First-principles data

VNbO4 in Cmmm, at 10 GPa; r²SCAN; magnetization M: 0.33 μB per atom
FeMoPBi in P3m1, trigonal, applied [0001]–[1-100] shear of +2.25%; SCAN; magnetization M: 0.44 μB per atom
FeNiAs2O8 in Pc, monoclinic; r²SCAN; magnetization M: 0.17 μB per atom
VReSe4 in P-6m2, hexagonal, at 6 GPa; rev-vdW-DF2; magnetization M: 0.00 μB per atom
CdCrGeO5 in C2/c, monoclinic; r²SCAN; magnetization M: 0.25 μB per atom
CrI2 in P2_1, monoclinic, +1.5% (010) biaxial strain; r2SCAN+D3(BJ); magnetization M: 0.00 μB per atom
Li3Ni4SbO8 in C2/m, monoclinic; r²SCAN; magnetization M: 0.00 μB per atom
Li2FeCuO4 in I-4m2, tetragonal; PBE; magnetization M: 0.49 μB per atom